Computed values

rutile titanium dioxide [P42/mnm], Ga atom occupying a Ti lattice site paired with H at an interstitial site, charge -1, spin 1/2, about C1 symmetry, nucleus: Ti with 6 O at 1.86 to 2.05 Å, 2.88 Å from the atom with the most spin by DD-PBE0 on HSE06 geometries (remark: hardly checked against measurements for such a metal; much of the isotropic part may be the PAW potential's error; the orbital term is left out, and may be large) -> A_iso(⁴⁷Ti) 3.00 MHz